PdAsH (space group P42/mmc) by r2SCAN meta-GGA => volume per atom 14.1 Å³/atom